Task: estimate the r2SCAN molecular dynamics result for one impact of a neutral 25 eV Ar atom on partially F-substituted H–Si(111), one H per top Si atom before 5.2 H→F exchanges per nm² (incident along the normal, on a line that passes 1.28 Å from F 1.6 Å above the top and 1.25 Å from Si 0.1 Å below the top, slab at 0 K) (remark: not checked against measurements; an atom ended towards the impact's periodic image; one trajectory, not a mean).
Answer: relaxed depth of the Ar that stays below the host's highest atom, negative above it 1.5 Å, distance from the Ar that stays to the nearest Si atom (after relaxing) 2.53 Å, count of broken slab bonds among the remaining atoms after relaxation 2 and newly formed bond count in the slab among the atoms that remain, after relaxation 1